{"formula": "BaPdAuGaSn", "sg": "P4/nmm", "xc": "r²SCAN", "real permittivity ε′ at 633 nm": -9.4, "imaginary part of the relative permittivity at 633 nm": 15}
{"formula": "Pt3In2As", "sg": "Cmcm", "xc": "r²SCAN", "atomic volume [A^3/atom]": 19.1}